Computed values

6H-CSi (P63mc, #186) | r2SCAN meta-GGA | crystallographic density Dx: 3.22 g/cc | decomposition energy ΔEd (compound minus competing phases): -300 meV atom⁻¹ | cohesive energy of the solid: 6.44 eV per atom; vs experiment: density 3.21 g/cm³ (6H), cohesive energy 6.34 eV per atom (6H)
ordered YBr0.25Cl0.75 (P3m1, #156) | r2SCAN+rVV10 | crystallographic density Dx: 3.99 g/cc | decomposition energy ΔEd (compound minus competing phases): 38 meV atom⁻¹ | cohesive energy of the solid: 4.57 eV per atom
As3Co2LiTiW (P3m1, #156) | r2SCAN meta-GGA | crystallographic density Dx: 7.44 g/cc | decomposition energy ΔEd (compound minus competing phases): 53 meV atom⁻¹ | cohesive energy of the solid: 4.53 eV per atom
B6BeSc4 (Cmmm, #65) | r2SCAN meta-GGA | crystallographic density Dx: 3.43 g/cc | cohesive energy of the solid: 5.89 eV per atom | Fermi-level density of states: 0.356 per eV per atom
ZnBeSe2 (R3m) | r2SCAN+rVV10 | crystallographic density Dx: 4.89 g/cc | decomposition energy ΔEd (compound minus competing phases): 40 meV atom⁻¹ | cohesive energy of the solid: 3.59 eV per atom
Tb4CuAl12 (Im-3m) | r2SCAN meta-GGA | crystallographic density Dx: 5.34 g/cc | decomposition energy ΔEd (compound minus competing phases): 29 meV atom⁻¹ | Fermi-level density of states: 0.31 per eV per atom
Sc4TaNb3O16 (Pmm2) | DFT (PBEsol) | crystallographic density Dx: 5.26 g/cc | decomposition energy ΔEd (compound minus competing phases): 32 meV atom⁻¹
NSnTi3 (Cmcm, #63) | r2SCAN meta-GGA | crystallographic density Dx: 6.14 g/cc | decomposition energy ΔEd (compound minus competing phases): -32 meV atom⁻¹ | cohesive energy of the solid: 5.50 eV per atom | Fermi-level density of states: 0.62 per eV per atom
CoF6IrSn6 (R-3, #148) | r2SCAN+rVV10 | crystallographic density Dx: 7.14 g/cc | decomposition energy ΔEd (compound minus competing phases): 10 meV atom⁻¹ | cohesive energy of the solid: 4.36 eV per atom
Tl3AsO4 (P63) | r2SCAN meta-GGA | crystallographic density Dx: 7.24 g/cc | decomposition energy ΔEd (compound minus competing phases): -91 meV atom⁻¹ | cohesive energy of the solid: 3.72 eV per atom
BeB2O4 (I-4) | r2SCAN meta-GGA | crystallographic density Dx: 3.25 g/cc | decomposition energy ΔEd (compound minus competing phases): 62 meV atom⁻¹ | cohesive energy of the solid: 6.58 eV per atom
As2Cs2GaK5 (C2/m, #12) | r2SCAN meta-GGA | crystallographic density Dx: 1.96 g/cc | decomposition energy ΔEd (compound minus competing phases): 59 meV atom⁻¹ | cohesive energy of the solid: 1.77 eV per atom
Ba2O6SbSn (Fm-3m, #225) | r2SCAN+rVV10 | crystallographic density Dx: 6.97 g/cc | decomposition energy ΔEd (compound minus competing phases): 42 meV atom⁻¹ | cohesive energy of the solid: 5.18 eV per atom | Fermi-level density of states: 0.08 per eV per atom
Cl2Cs4Se (Cmmm, #65) | r2SCAN+rVV10 | crystallographic density Dx: 3.35 g/cc | decomposition energy ΔEd (compound minus competing phases): 119 meV atom⁻¹ | cohesive energy of the solid: 2.99 eV per atom
CrMoO3 (R3c, #161) | r2SCAN+U | crystallographic density Dx: 6.00 g/cc | decomposition energy ΔEd (compound minus competing phases): 34 meV atom⁻¹
OTeTi (P213, #198) | r2SCAN+U | crystallographic density Dx: 6.42 g/cc | decomposition energy ΔEd (compound minus competing phases): 402 meV atom⁻¹
Sc2ZnC (P4/nmm) | r2SCAN meta-GGA | crystallographic density Dx: 4.37 g/cc | decomposition energy ΔEd (compound minus competing phases): 119 meV atom⁻¹ | cohesive energy of the solid: 4.75 eV per atom | Fermi-level density of states: 0.27 per eV per atom
HgTe5 (P3221, #154) | r2SCAN+rVV10 | crystallographic density Dx: 6.99 g/cc | decomposition energy ΔEd (compound minus competing phases): 10 meV atom⁻¹ | cohesive energy of the solid: 2.25 eV per atom
O13Ti4V2 (C2/c, #15) | r2SCAN+rVV10 | crystallographic density Dx: 4.26 g/cc | decomposition energy ΔEd (compound minus competing phases): 16 meV atom⁻¹ | cohesive energy of the solid: 6.55 eV per atom
Ba2FNaO4Si (I4/mcm, #140) | r2SCAN meta-GGA | crystallographic density Dx: 4.63 g/cc | cohesive energy of the solid: 5.50 eV per atom
ordered KSn0.5Si1.5As3 (C2/c, #15) | r2SCAN meta-GGA | crystallographic density Dx: 3.77 g/cc | decomposition energy ΔEd (compound minus competing phases): 34 meV atom⁻¹ | cohesive energy of the solid: 3.33 eV per atom
O2SbTl (C2/c, #15) | r2SCAN+rVV10 | crystallographic density Dx: 7.47 g/cc | decomposition energy ΔEd (compound minus competing phases): 10 meV atom⁻¹ | cohesive energy of the solid: 3.93 eV per atom
Cu2TiO3 (Pmmn) | r2SCAN+U+rVV10 | crystallographic density Dx: 5.11 g/cc | decomposition energy ΔEd (compound minus competing phases): 187 meV atom⁻¹
Ga2Ge7Ni2V2 (Imm2, #44) | HSE06 hybrid DFT | crystallographic density Dx: 5.79 g/cc | decomposition energy ΔEd (compound minus competing phases): 233 meV atom⁻¹